Relaxed structures from a DFT study of an Al vacancy near the interface of pseudomorphic Al0.25Ga0.75N on GaN(0001)

They can include metastable forms and reference structures, such as a clean host or a free molecule. Learned potentials proposed many of the starting structures, and made any amorphous part.

A periodic cell (Al19Ga140N160, charge +1), relaxed in r2SCAN:
319
Lattice="12.7344 0 0 0 11.0283 0 0 0 25.7721" pbc="T T T"
N 3.182 1.836 0.668
N 6.364 1.839 0.709
N 9.548 1.836 0.668
N 12.733 1.839 0.716
N 1.589 4.592 0.715
N 4.775 4.592 0.709
N 7.954 4.593 0.709
N 11.142 4.593 0.715
N 3.182 7.353 0.711
N 6.365 7.351 0.663
N 9.548 7.353 0.714
N 12.733 7.351 0.671
N 1.592 10.108 0.715
N 4.772 10.108 0.711
N 7.958 10.107 0.71
N 11.139 10.107 0.718
Ga 1.596 0.921 1.341
Ga 4.769 0.921 1.338
Ga 7.962 0.921 1.336
Ga 11.136 0.922 1.341
Ga 3.183 3.669 1.338
Ga 6.366 3.675 1.347
Ga 9.548 3.67 1.337
Ga 1.586 6.436 1.337
Ga 4.78 6.435 1.334
Ga 7.952 6.435 1.337
Ga 11.145 6.436 1.339
Ga -0.001 9.184 1.341
Ga 3.183 9.19 1.349
Ga 6.367 9.183 1.335
Ga 12.733 3.675 1.352
Ga 9.548 9.189 1.35
N 1.6 0.923 3.297
N 4.78 0.923 3.292
N 7.968 0.922 3.29
N 11.148 0.924 3.297
N 0.005 3.678 3.304
N 3.19 3.676 3.293
N 6.375 3.679 3.296
N 9.556 3.677 3.291
N 1.595 6.438 3.291
N 4.784 6.438 3.287
N 7.964 6.437 3.291
N 11.15 6.438 3.294
N 0.007 9.192 3.297
N 3.189 9.194 3.301
N 6.375 9.191 3.289
N 9.557 9.193 3.3
Ga 0.007 1.84 3.932
Ga 3.192 1.841 3.932
Ga 6.377 1.841 3.924
Ga 9.557 1.843 3.93
Ga 1.599 4.601 3.925
Ga 4.784 4.6 3.923
Ga 7.967 4.6 3.927
Ga 11.146 4.6 3.928
Ga 0.006 7.355 3.931
Ga 3.191 7.353 3.924
Ga 6.375 7.355 3.929
Ga 9.557 7.355 3.93
Ga 1.598 10.114 3.932
Ga 4.786 10.112 3.924
Ga 7.966 10.113 3.928
Ga 11.149 10.113 3.928
N 0.016 1.844 5.896
N 3.199 1.845 5.891
N 6.387 1.845 5.877
N 9.566 1.847 5.885
N 1.605 4.606 5.881
N 4.793 4.604 5.876
N 7.976 4.603 5.882
N 11.153 4.605 5.884
N 0.012 7.359 5.887
N 3.198 7.356 5.879
N 6.383 7.358 5.882
N 9.565 7.36 5.886
N 1.606 10.118 5.895
N 4.793 10.113 5.878
N 7.975 10.117 5.883
N 11.155 10.116 5.886
Ga 1.61 0.928 6.521
Ga 4.801 0.923 6.505
Ga 7.976 0.925 6.519
Ga 11.152 0.924 6.514
Ga 0.012 3.692 6.508
Ga 3.201 3.693 6.505
Ga 6.384 3.684 6.513
Ga 9.563 3.684 6.521
Ga 1.606 6.444 6.517
Ga 4.792 6.44 6.514
Ga 7.974 6.439 6.519
Ga 11.154 6.442 6.521
Ga 0.008 9.195 6.513
Ga 3.206 9.192 6.507
Ga 6.386 9.195 6.516
Ga 9.564 9.197 6.523
N 1.62 0.934 8.512
N 4.814 0.923 8.457
N 7.988 0.927 8.473
N 11.159 0.926 8.477
N 0.015 3.699 8.47
N 3.206 3.703 8.458
N 6.391 3.686 8.466
N 9.572 3.685 8.479
N 1.61 6.45 8.473
N 4.798 6.446 8.466
N 7.981 6.443 8.474
N 11.161 6.448 8.48
N 0.013 9.199 8.476
N 3.213 9.192 8.467
N 6.395 9.199 8.469
N 9.576 9.203 8.484
Ga 6.401 1.85 9.109
Ga 3.259 1.877 9.062
Ga 9.568 1.85 9.117
Ga 12.729 1.87 9.06
Ga 1.615 4.614 9.106
Ga 4.805 4.612 9.107
Ga 7.978 4.606 9.111
Ga 11.154 4.614 9.112
Ga 0.019 7.361 9.115
Ga 3.21 7.352 9.111
Ga 6.39 7.362 9.108
Ga 9.566 7.364 9.114
Ga 1.619 10.085 9.059
Ga 4.808 10.117 9.106
Ga 7.979 10.121 9.115
Ga 11.162 10.121 9.12
N 6.407 1.85 11.048
N 3.256 1.873 11.042
N 1.606 4.617 11.049
N 4.804 4.606 11.047
N 4.806 10.109 11.047
N 9.596 1.849 11.077
N 0.028 1.863 11.073
N 7.989 4.607 11.067
N 11.163 4.616 11.073
N 0.024 7.385 11.075
N 3.207 7.357 11.068
N 6.394 7.359 11.057
N 9.573 7.369 11.072
N 1.626 10.115 11.07
N 7.987 10.124 11.071
N 11.181 10.135 11.089
Ga 1.66 0.954 11.275
Ga 7.984 0.934 11.713
Ga 11.176 0.938 11.725
Ga 0.03 3.717 11.689
Ga 6.386 3.681 11.687
Ga 9.571 3.69 11.708
Ga 1.614 6.448 11.711
Ga 4.807 6.431 11.707
Ga 7.978 6.442 11.705
Ga 11.164 6.458 11.702
Ga 0.028 9.213 11.722
Ga 3.238 9.192 11.686
Ga 6.396 9.193 11.709
Ga 9.574 9.208 11.702
Ga 4.827 0.917 11.755
Ga 3.207 3.708 11.75
N 4.931 0.827 13.613
N 0.011 3.731 13.642
N 6.39 3.678 13.635
N 3.168 3.826 13.612
N 3.236 9.185 13.638
N 8.072 0.946 13.666
N 11.232 0.982 13.704
N 9.58 3.657 13.673
N 7.963 6.446 13.668
N 1.553 6.516 13.668
N 4.847 6.465 13.665
N 11.193 6.494 13.667
N 6.434 9.115 13.664
N 0.075 9.244 13.7
N 9.605 9.218 13.654
Ga 6.366 1.827 14.244
Ga 4.763 4.561 14.246
Al 9.581 1.862 14.278
Ga 1.629 4.637 14.261
Ga 7.962 4.591 14.279
Ga 11.134 4.647 14.289
Ga 3.222 7.318 14.272
Al 6.399 7.338 14.268
Al 0.013 7.384 14.279
Ga 9.558 7.374 14.285
Ga 4.845 10.117 14.253
Ga 7.982 10.123 14.271
Ga 11.177 10.143 14.314
Ga 12.696 2.027 14.437
Ga 1.724 9.977 14.422
N 2.329 1.39 14.926
N 3.009 1.752 15.942
N 9.515 1.838 16.172
N 6.322 1.858 16.224
N 4.769 4.538 16.227
N 1.496 4.588 16.231
N 7.902 4.561 16.24
N 11.145 4.576 16.247
N 6.359 7.323 16.168
N 12.706 7.342 16.172
N 3.169 7.364 16.238
N 9.535 7.384 16.245
N 4.727 10.028 16.225
N 7.974 10.085 16.237
N 12.647 1.879 16.339
N 1.586 10.023 16.327
N 11.095 10.091 16.266
Ga 4.767 0.838 16.764
Ga 7.923 0.912 16.838
Ga 3.11 3.711 16.782
Al 6.335 3.655 16.829
Ga 4.771 6.407 16.836
Ga 7.94 6.417 16.849
Ga 6.365 9.151 16.839
Al 9.522 9.18 16.849
Ga 11.036 0.906 16.899
Ga 9.518 3.668 16.856
Al 12.694 3.711 16.895
Ga 1.564 6.438 16.851
Ga 11.118 6.43 16.858
Al 3.198 9.14 16.883
Ga 12.667 9.125 16.897
Ga 1.349 0.781 16.967
N 4.695 0.927 18.734
N 3.149 3.607 18.746
N 6.344 3.663 18.721
N 9.53 9.181 18.739
N 1.587 0.919 18.831
N 7.963 0.928 18.796
N 11.075 0.925 18.837
N 9.528 3.628 18.809
N 12.705 3.675 18.766
N 1.539 6.441 18.807
N 4.789 6.432 18.794
N 7.909 6.44 18.804
N 11.155 6.444 18.811
N 6.348 9.139 18.797
N 12.706 9.137 18.835
N 3.167 9.169 18.756
Al 3.167 1.828 19.396
Ga 6.332 1.832 19.386
Al 9.511 1.833 19.426
Ga 1.57 4.581 19.415
Ga 4.757 4.57 19.389
Ga 7.926 4.581 19.411
Ga 11.112 4.591 19.433
Ga 3.172 7.332 19.423
Al 6.348 7.337 19.406
Al 12.713 7.331 19.431
Ga 9.527 7.35 19.419
Ga 1.582 10.06 19.448
Ga 4.756 10.098 19.403
Ga 7.942 10.096 19.412
Ga 11.104 10.09 19.442
Ga 12.682 1.853 19.45
N 3.165 1.828 21.279
N 9.528 1.831 21.307
N 6.341 1.863 21.345
N 4.785 4.561 21.347
N 6.349 7.342 21.292
N 12.72 7.34 21.311
N 12.715 1.868 21.384
N 1.547 4.565 21.365
N 7.906 4.566 21.364
N 11.156 4.569 21.38
N 3.169 7.379 21.371
N 9.534 7.383 21.372
N 1.609 10.08 21.383
N 4.727 10.086 21.356
N 7.975 10.082 21.365
N 11.092 10.081 21.385
Ga 1.585 0.916 21.983
Ga 4.751 0.915 21.972
Ga 7.94 0.914 21.973
Ga 11.111 0.914 21.99
Ga 3.169 3.657 21.974
Al 6.346 3.664 21.963
Ga 9.528 3.662 21.983
Al 12.718 3.673 21.985
Ga 1.573 6.426 21.984
Ga 4.769 6.422 21.971
Ga 7.934 6.428 21.974
Ga 11.13 6.431 21.988
Al 3.175 9.179 21.979
Ga 6.351 9.173 21.971
Al 9.53 9.181 21.984
Ga 12.716 9.17 21.991
N 1.618 0.935 23.931
N 4.729 0.934 23.923
N 7.981 0.935 23.925
N 11.097 0.934 23.937
N 3.174 3.628 23.925
N 9.54 3.632 23.933
N 6.355 3.669 23.855
N 12.725 3.672 23.87
N 1.549 6.446 23.933
N 4.802 6.445 23.923
N 7.914 6.448 23.926
N 11.168 6.449 23.936
N 6.356 9.145 23.924
N 12.725 9.145 23.938
N 3.176 9.185 23.866
N 9.54 9.185 23.871
Al 3.176 1.833 24.545
Ga 6.356 1.839 24.532
Al 9.539 1.834 24.545
Ga 12.725 1.839 24.539
Ga 1.581 4.587 24.538
Ga 4.771 4.586 24.531
Ga 7.942 4.588 24.532
Ga 11.136 4.589 24.539
Al 6.358 7.347 24.539
Al 12.726 7.346 24.549
Ga 3.178 7.35 24.534
Ga 9.54 7.352 24.538
Ga 1.589 10.102 24.538
Ga 4.764 10.103 24.534
Ga 7.951 10.103 24.534
Ga 11.128 10.102 24.541

A periodic cell (Al19Ga140N160, charge +1), relaxed in r2SCAN:
319
Lattice="12.7344 0 0 0 11.0283 0 0 0 25.7721" pbc="T T T"
N 0 1.84 0.712
N 3.183 1.838 0.666
N 6.366 1.84 0.712
N 9.55 1.838 0.668
N 1.59 4.594 0.712
N 4.776 4.594 0.712
N 7.957 4.594 0.713
N 11.144 4.594 0.713
N 0 7.352 0.668
N 3.183 7.355 0.712
N 6.367 7.353 0.668
N 9.55 7.354 0.714
N 1.593 10.109 0.712
N 4.773 10.109 0.712
N 7.96 10.108 0.713
N 11.141 10.108 0.713
Ga 1.597 0.922 1.336
Ga 4.77 0.922 1.336
Ga 7.963 0.922 1.337
Ga 11.137 0.922 1.337
Ga 0 3.676 1.348
Ga 3.183 3.67 1.336
Ga 6.367 3.676 1.348
Ga 9.55 3.67 1.337
Ga 1.586 6.436 1.336
Ga 4.78 6.436 1.336
Ga 7.954 6.436 1.337
Ga 11.147 6.436 1.337
Ga 0 9.184 1.337
Ga 3.183 9.191 1.348
Ga 6.367 9.184 1.337
Ga 9.55 9.19 1.349
N 1.593 0.919 3.292
N 4.773 0.919 3.292
N 7.96 0.919 3.293
N 11.14 0.919 3.293
N -0.001 3.675 3.3
N 3.183 3.673 3.292
N 6.367 3.675 3.3
N 9.55 3.673 3.293
N 1.589 6.433 3.292
N 4.777 6.433 3.292
N 7.957 6.434 3.293
N 11.144 6.434 3.294
N -0.001 9.187 3.293
N 3.183 9.189 3.3
N 6.367 9.187 3.293
N 9.55 9.19 3.301
Ga -0.001 1.836 3.928
Ga 3.183 1.837 3.931
Ga 6.367 1.836 3.928
Ga 9.55 1.837 3.932
Ga 1.592 4.594 3.928
Ga 4.774 4.594 3.928
Ga 7.96 4.595 3.928
Ga 11.141 4.595 3.929
Ga 3.183 7.349 3.928
Ga 0 7.351 3.932
Ga 6.367 7.351 3.932
Ga 9.55 7.351 3.93
Ga 1.59 10.108 3.928
Ga 4.776 10.108 3.928
Ga 7.958 10.109 3.929
Ga 11.143 10.108 3.929
N 0 1.836 5.885
N 3.183 1.836 5.885
N 6.367 1.836 5.885
N 9.551 1.837 5.887
N 1.592 4.593 5.885
N 4.774 4.594 5.884
N 7.96 4.595 5.885
N 11.142 4.595 5.885
N 0 7.35 5.887
N 3.183 7.348 5.884
N 6.367 7.35 5.887
N 9.551 7.351 5.886
N 1.591 10.107 5.884
N 4.776 10.107 5.885
N 7.959 10.108 5.885
N 11.142 10.108 5.885
Ga 1.592 0.917 6.519
Ga 4.775 0.917 6.519
Ga 7.959 0.917 6.52
Ga 11.143 0.917 6.52
Ga 0 3.675 6.518
Ga 3.184 3.674 6.519
Ga 6.368 3.675 6.517
Ga 9.551 3.676 6.521
Ga 1.592 6.43 6.52
Ga 4.775 6.431 6.52
Ga 7.96 6.432 6.522
Ga 11.142 6.432 6.522
Ga -0.001 9.188 6.52
Ga 3.183 9.187 6.517
Ga 6.368 9.189 6.52
Ga 9.551 9.189 6.522
N 1.591 0.916 8.475
N 4.774 0.917 8.475
N 7.959 0.917 8.476
N 11.141 0.917 8.475
N 3.183 3.672 8.476
N 6.368 3.676 8.473
N 9.55 3.676 8.476
N 12.732 3.676 8.475
N 1.591 6.43 8.477
N 4.774 6.431 8.477
N 7.958 6.433 8.477
N 11.141 6.432 8.477
N 3.182 9.184 8.473
N 6.367 9.188 8.476
N 9.549 9.19 8.481
N 12.731 9.187 8.476
Ga 3.182 1.834 9.11
Ga 6.367 1.838 9.107
Ga 9.55 1.838 9.111
Ga 12.733 1.837 9.108
Ga 1.591 4.591 9.111
Ga 4.775 4.591 9.109
Ga 7.96 4.595 9.113
Ga 11.14 4.595 9.114
Ga 3.182 7.347 9.115
Ga 6.366 7.35 9.112
Ga 12.733 7.349 9.113
Ga 9.55 7.35 9.115
Ga 1.59 10.104 9.108
Ga 4.773 10.105 9.107
Ga 7.956 10.109 9.115
Ga 11.143 10.109 9.115
N 3.184 1.832 11.071
N 6.372 1.841 11.058
N 9.551 1.84 11.064
N 12.73 1.84 11.06
N 1.591 4.591 11.066
N 4.777 4.592 11.064
N 7.963 4.599 11.07
N 11.14 4.597 11.07
N -0.001 7.349 11.065
N 3.182 7.342 11.073
N 6.365 7.35 11.065
N 9.55 7.352 11.071
N 1.591 10.101 11.058
N 4.772 10.101 11.058
N 7.954 10.112 11.072
N 11.145 10.112 11.072
Ga 1.593 0.913 11.717
Ga 4.776 0.916 11.715
Ga 7.959 0.922 11.709
Ga 11.144 0.921 11.71
Ga 3.185 3.662 11.725
Ga 6.37 3.677 11.697
Ga 9.552 3.676 11.71
Ga 12.733 3.675 11.7
Ga 1.589 6.427 11.713
Ga 4.776 6.428 11.712
Ga 7.958 6.436 11.71
Ga 11.143 6.435 11.711
Ga 0.001 9.187 11.711
Ga 3.181 9.185 11.695
Ga 6.363 9.19 11.711
Ga 9.55 9.192 11.699
N 1.406 0.815 13.602
N 4.957 0.818 13.602
N 6.375 3.684 13.648
N 3.184 3.871 13.616
N 3.177 9.182 13.646
N 9.548 9.193 13.647
N 8.014 0.939 13.667
N 11.092 0.938 13.668
N 9.55 3.647 13.671
N 12.724 3.683 13.65
N 11.163 6.449 13.67
N 1.546 6.465 13.671
N 4.816 6.471 13.671
N 7.932 6.453 13.67
N 6.377 9.144 13.668
N 12.71 9.131 13.669
Ga 6.37 1.856 14.3
Al 9.551 1.858 14.287
Ga 12.732 1.858 14.303
Ga 1.574 4.594 14.304
Ga 4.789 4.598 14.303
Ga 7.963 4.602 14.292
Ga 11.136 4.601 14.293
Ga 3.179 7.344 14.289
Al 6.377 7.349 14.284
Al 12.717 7.345 14.284
Ga 9.549 7.356 14.291
Ga 1.584 10.093 14.295
Ga 4.762 10.096 14.298
Ga 7.956 10.115 14.287
Ga 11.139 10.114 14.289
N 9.549 1.847 16.175
N 6.377 1.882 16.249
N 7.928 4.582 16.247
N 11.17 4.582 16.248
N 3.181 7.39 16.245
N 6.371 7.356 16.174
N 9.548 7.393 16.246
N 12.726 7.354 16.174
N 1.615 10.085 16.248
N 4.744 10.085 16.249
N 7.988 10.097 16.243
N 11.107 10.097 16.244
N 12.721 1.882 16.252
N 1.55 4.59 16.254
N 4.814 4.591 16.253
N 3.181 1.851 16.422
Ga 1.574 0.914 16.831
Ga 4.788 0.915 16.83
Ga 3.182 3.703 16.841
Al 3.179 9.192 16.849
Al 9.548 9.194 16.846
Ga 7.97 0.926 16.854
Ga 11.128 0.925 16.855
Al 6.369 3.683 16.853
Ga 9.549 3.676 16.857
Al 12.728 3.683 16.855
Ga 1.579 6.449 16.855
Ga 4.783 6.449 16.855
Ga 7.954 6.44 16.856
Ga 11.143 6.44 16.856
Ga 6.371 9.185 16.853
Ga 12.724 9.183 16.853
N 6.367 3.682 18.743
N 12.73 3.682 18.745
N 3.181 9.193 18.74
N 9.548 9.194 18.737
N 1.61 0.935 18.814
N 4.753 0.936 18.814
N 7.993 0.942 18.808
N 11.105 0.941 18.809
N 9.549 3.642 18.811
N 3.181 3.661 18.822
N 1.554 6.461 18.81
N 4.808 6.461 18.81
N 7.925 6.456 18.81
N 11.171 6.456 18.81
N 6.368 9.155 18.808
N 12.728 9.155 18.808
Al 3.182 1.843 19.38
Al 9.549 1.843 19.415
Ga 6.374 1.851 19.414
Ga 12.724 1.85 19.414
Ga 1.577 4.604 19.417
Ga 4.786 4.604 19.417
Ga 7.954 4.598 19.417
Ga 11.143 4.598 19.418
Ga 3.181 7.361 19.415
Al 6.369 7.357 19.414
Ga 9.549 7.364 19.416
Al 12.729 7.357 19.414
Ga 1.592 10.101 19.412
Ga 4.77 10.102 19.412
Ga 7.964 10.11 19.415
Ga 11.132 10.109 19.415
N 3.182 1.841 21.284
N 9.549 1.841 21.302
N 6.366 7.356 21.302
N 12.732 7.355 21.302
N 6.366 1.879 21.37
N 12.733 1.878 21.371
N 1.557 4.58 21.373
N 4.807 4.58 21.372
N 7.925 4.58 21.372
N 11.173 4.58 21.373
N 3.182 7.393 21.371
N 9.549 7.393 21.371
N 1.622 10.094 21.369
N 4.742 10.094 21.369
N 7.991 10.093 21.37
N 11.107 10.093 21.371
Ga 1.599 0.927 21.969
Ga 4.766 0.927 21.969
Ga 7.965 0.924 21.976
Ga 11.133 0.924 21.976
Ga 3.182 3.67 21.97
Al 6.367 3.68 21.975
Ga 9.549 3.671 21.977
Al 12.731 3.68 21.976
Ga 1.583 6.442 21.976
Ga 4.781 6.442 21.976
Ga 7.952 6.44 21.976
Ga 11.147 6.44 21.977
Al 3.182 9.193 21.974
Ga 6.368 9.186 21.975
Al 9.549 9.192 21.977
Ga 12.73 9.185 21.975
N 1.626 0.941 23.926
N 4.739 0.941 23.926
N 7.992 0.941 23.931
N 11.107 0.941 23.931
N 3.183 3.636 23.927
N 9.55 3.638 23.932
N -0.001 3.677 23.867
N 6.366 3.677 23.867
N 1.556 6.454 23.931
N 4.809 6.455 23.931
N 7.923 6.455 23.931
N 11.176 6.455 23.932
N -0.001 9.152 23.93
N 3.182 9.192 23.866
N 6.365 9.152 23.93
N 9.549 9.192 23.868
Ga 0 1.843 24.532
Al 3.183 1.839 24.54
Ga 6.366 1.843 24.532
Al 9.55 1.84 24.542
Ga 1.587 4.594 24.532
Ga 4.778 4.594 24.532
Ga 7.955 4.595 24.533
Ga 11.145 4.595 24.533
Ga 3.183 7.358 24.532
Al 6.367 7.353 24.542
Ga 9.55 7.358 24.534
Al 12.733 7.353 24.542
Ga 1.595 10.109 24.531
Ga 4.771 10.109 24.531
Ga 7.962 10.108 24.533
Ga 11.138 10.108 24.533

A periodic cell (Al19Ga140N160, charge +2, net moment 1 μB), relaxed in r2SCAN:
319
Lattice="12.7344 0 0 0 11.0283 0 0 0 25.7721" pbc="T T T"
N 0 1.839 0.717
N 3.183 1.837 0.672
N 6.366 1.839 0.715
N 9.55 1.837 0.671
N 1.59 4.593 0.717
N 4.776 4.593 0.715
N 7.956 4.593 0.715
N 11.144 4.593 0.716
N 0 7.352 0.671
N 3.183 7.354 0.716
N 6.366 7.352 0.669
N 9.55 7.353 0.715
N 1.593 10.108 0.717
N 4.772 10.108 0.716
N 7.959 10.107 0.715
N 11.141 10.108 0.717
Ga 1.596 0.921 1.346
Ga 4.769 0.921 1.344
Ga 7.963 0.921 1.342
Ga 11.136 0.921 1.344
Ga 3.183 3.669 1.345
Ga 9.549 3.669 1.342
Ga 1.586 6.435 1.343
Ga 4.78 6.435 1.343
Ga 7.952 6.435 1.342
Ga 11.146 6.436 1.343
Ga -0.001 9.183 1.345
Ga 6.366 9.183 1.343
Ga -0.001 3.675 1.356
Ga 6.366 3.675 1.354
Ga 3.183 9.19 1.356
Ga 9.549 9.189 1.354
N 1.591 0.918 3.301
N 4.771 0.919 3.299
N 7.958 0.918 3.296
N 11.139 0.919 3.299
N 3.182 3.672 3.299
N 6.364 3.675 3.303
N 9.548 3.673 3.296
N 12.732 3.674 3.307
N 1.588 6.432 3.297
N 4.775 6.433 3.297
N 7.954 6.433 3.296
N 11.142 6.433 3.297
N 3.181 9.189 3.307
N 6.364 9.187 3.296
N 9.547 9.189 3.304
N 12.732 9.187 3.3
Ga 3.182 1.837 3.937
Ga 6.365 1.836 3.931
Ga 9.546 1.837 3.933
Ga 12.732 1.836 3.933
Ga 1.591 4.594 3.931
Ga 4.773 4.594 3.932
Ga 7.957 4.594 3.931
Ga 11.138 4.594 3.93
Ga 3.182 7.349 3.931
Ga 9.547 7.349 3.93
Ga 12.732 7.349 3.934
Ga 6.365 7.351 3.935
Ga 1.589 10.108 3.934
Ga 4.775 10.108 3.931
Ga 7.955 10.108 3.931
Ga 11.139 10.107 3.93
N 3.18 1.836 5.897
N 6.363 1.836 5.888
N 9.545 1.836 5.89
N 12.731 1.835 5.896
N 1.59 4.593 5.89
N 4.772 4.593 5.889
N 7.955 4.593 5.888
N 11.138 4.593 5.888
N 3.181 7.348 5.89
N 9.546 7.349 5.888
N 12.731 7.348 5.891
N 6.363 7.35 5.891
N 1.588 10.107 5.897
N 4.772 10.108 5.89
N 7.954 10.108 5.888
N 11.137 10.106 5.889
Ga 1.589 0.917 6.518
Ga 4.775 0.916 6.518
Ga 7.952 0.916 6.519
Ga 11.133 0.915 6.512
Ga 3.182 3.677 6.518
Ga 6.364 3.674 6.52
Ga 9.545 3.675 6.517
Ga 12.73 3.679 6.513
Ga 1.59 6.431 6.519
Ga 4.773 6.43 6.521
Ga 7.954 6.43 6.518
Ga 11.136 6.431 6.517
Ga 3.185 9.185 6.515
Ga 6.364 9.188 6.52
Ga 9.543 9.187 6.516
Ga 12.726 9.185 6.512
N 1.587 0.916 8.5
N 4.772 0.916 8.481
N 7.95 0.916 8.479
N 11.13 0.914 8.477
N 3.181 3.676 8.481
N 6.362 3.673 8.481
N 9.545 3.674 8.478
N 12.73 3.679 8.481
N 1.589 6.429 8.481
N 4.771 6.429 8.48
N 7.953 6.43 8.477
N 11.136 6.43 8.477
N 3.183 9.184 8.483
N 6.36 9.188 8.479
N 9.542 9.187 8.479
N 12.724 9.183 8.478
Ga 3.197 1.846 9.09
Ga 6.362 1.836 9.115
Ga 9.536 1.838 9.101
Ga 12.711 1.843 9.069
Ga 1.593 4.593 9.112
Ga 4.774 4.594 9.115
Ga 7.953 4.594 9.107
Ga 11.132 4.595 9.104
Ga 3.183 7.342 9.109
Ga 6.363 7.35 9.106
Ga 9.543 7.347 9.104
Ga 12.728 7.341 9.101
Ga 1.585 10.087 9.071
Ga 4.776 10.11 9.113
Ga 7.95 10.108 9.107
Ga 11.131 10.103 9.099
N 3.177 1.836 11.087
N 6.353 1.835 11.074
N 9.541 1.836 11.062
N 12.712 1.836 11.073
N 1.594 4.589 11.073
N 4.767 4.588 11.074
N 7.958 4.594 11.069
N 11.138 4.59 11.07
N 3.179 7.346 11.075
N 9.546 7.346 11.068
N 12.729 7.344 11.063
N 6.363 7.35 11.064
N 1.579 10.09 11.075
N 4.769 10.114 11.074
N 7.949 10.11 11.07
N 11.134 10.105 11.066
Ga 1.581 0.913 11.467
Ga 7.945 0.919 11.7
Ga 11.112 0.907 11.684
Ga 0 3.688 11.679
Ga 6.364 3.675 11.691
Ga 9.543 3.673 11.696
Ga 1.588 6.428 11.7
Ga 4.777 6.427 11.701
Ga 7.951 6.431 11.697
Ga 11.134 6.429 11.692
Ga 3.195 9.182 11.681
Ga 6.361 9.186 11.701
Ga 9.534 9.183 11.685
Ga 12.708 9.172 11.684
Ga 4.765 0.921 11.751
Ga 3.183 3.668 11.75
N 0.016 3.656 13.641
N 6.38 3.685 13.648
N 3.171 9.212 13.642
N 9.544 9.184 13.64
N 4.849 0.882 13.668
N 8.004 0.937 13.666
N 11.099 0.923 13.656
N 9.558 3.639 13.664
N 3.192 3.766 13.665
N 7.932 6.447 13.665
N 11.17 6.441 13.662
N 1.548 6.465 13.668
N 4.814 6.473 13.668
N 6.372 9.144 13.668
N 12.707 9.147 13.657
Ga 6.369 1.85 14.265
Al 9.534 1.846 14.262
Ga 12.64 1.865 14.284
Ga 1.607 4.598 14.27
Ga 4.788 4.598 14.265
Ga 7.964 4.599 14.277
Ga 11.133 4.596 14.278
Ga 3.186 7.338 14.272
Ga 9.544 7.348 14.276
Al 12.72 7.332 14.262
Al 6.378 7.353 14.261
Ga 1.564 10.003 14.285
Ga 4.787 10.116 14.27
Ga 7.952 10.112 14.27
Ga 11.117 10.099 14.278
N 3.091 1.781 14.73
N 3.234 1.862 15.915
N 9.56 1.847 16.158
N 0.007 1.875 16.218
N 6.386 1.887 16.239
N 1.558 4.585 16.238
N 4.827 4.589 16.238
N 7.937 4.578 16.239
N 11.184 4.574 16.234
N 3.185 7.394 16.234
N 6.38 7.351 16.161
N 9.555 7.387 16.236
N 12.73 7.352 16.158
N 1.623 10.092 16.219
N 4.749 10.083 16.239
N 7.994 10.096 16.235
N 11.111 10.094 16.235
Ga 7.995 0.92 16.849
Ga 4.8 6.467 16.849
Ga 6.396 9.164 16.849
Al 9.546 9.184 16.843
Ga 1.428 0.823 16.908
Ga 4.953 0.83 16.89
Ga 11.102 0.911 16.856
Al 0.001 3.694 16.852
Al 6.386 3.687 16.852
Ga 9.555 3.677 16.852
Ga 3.197 3.875 16.89
Ga 7.963 6.433 16.85
Ga 11.141 6.432 16.851
Ga 1.579 6.466 16.851
Al 3.2 9.184 16.851
Ga 12.698 9.157 16.856
N 0.003 3.674 18.73
N 6.373 3.68 18.735
N 3.182 9.192 18.729
N 9.555 9.193 18.729
N 1.633 0.941 18.785
N 4.742 0.943 18.781
N 7.997 0.94 18.798
N 11.117 0.94 18.797
N 3.188 3.634 18.781
N 9.556 3.639 18.801
N 1.561 6.452 18.798
N 4.81 6.455 18.798
N 7.93 6.455 18.801
N 11.179 6.453 18.799
N 0.005 9.155 18.797
N 6.369 9.155 18.799
Al 3.193 1.842 19.409
Al 9.553 1.843 19.418
Ga 6.386 1.859 19.427
Ga 12.721 1.86 19.434
Ga 1.575 4.597 19.427
Ga 4.804 4.6 19.427
Ga 7.963 4.598 19.421
Ga 11.146 4.597 19.421
Al -0.001 7.35 19.418
Ga 3.187 7.355 19.422
Al 6.374 7.353 19.417
Ga 9.553 7.361 19.419
Ga 1.603 10.085 19.434
Ga 4.772 10.091 19.426
Ga 7.97 10.106 19.42
Ga 11.134 10.104 19.423
N 3.185 1.839 21.282
N 9.555 1.838 21.297
N 0.003 7.354 21.296
N 6.368 7.353 21.297
N 0.005 1.875 21.367
N 6.367 1.876 21.365
N 1.563 4.575 21.364
N 4.808 4.576 21.365
N 7.929 4.576 21.367
N 11.18 4.576 21.366
N 3.185 7.392 21.366
N 9.554 7.391 21.366
N 1.627 10.094 21.367
N 4.743 10.093 21.364
N 7.994 10.091 21.366
N 11.113 10.091 21.366
Ga 1.603 0.925 21.987
Ga 4.77 0.924 21.984
Ga 7.97 0.922 21.984
Ga 11.135 0.922 21.987
Al 0.001 3.679 21.986
Ga 3.186 3.668 21.985
Al 6.371 3.678 21.983
Ga 9.553 3.669 21.984
Ga 1.587 6.44 21.985
Ga 4.785 6.44 21.985
Ga 7.955 6.438 21.983
Ga 11.15 6.438 21.984
Al 3.186 9.19 21.986
Ga 6.371 9.182 21.984
Al 9.552 9.189 21.982
Ga 12.733 9.181 21.987
N 1.629 0.94 23.93
N 4.74 0.94 23.928
N 7.994 0.94 23.93
N 11.11 0.939 23.931
N 3.184 3.634 23.928
N 9.552 3.636 23.93
N 0.001 3.676 23.868
N 6.367 3.676 23.867
N 1.558 6.452 23.93
N 4.81 6.453 23.93
N 7.925 6.454 23.93
N 11.178 6.453 23.93
N 0.001 9.15 23.931
N 3.184 9.191 23.868
N 6.367 9.151 23.929
N 9.552 9.191 23.867
Ga 0.001 1.843 24.544
Ga 6.368 1.843 24.541
Al 9.551 1.838 24.55
Ga 1.588 4.592 24.543
Ga 4.78 4.592 24.542
Ga 7.956 4.593 24.541
Ga 11.147 4.593 24.542
Al 0 7.352 24.55
Ga 3.184 7.356 24.543
Al 6.368 7.352 24.548
Ga 9.551 7.357 24.541
Ga 1.597 10.107 24.544
Ga 4.772 10.107 24.542
Ga 7.964 10.107 24.541
Ga 11.138 10.106 24.543
Al 3.185 1.838 24.552
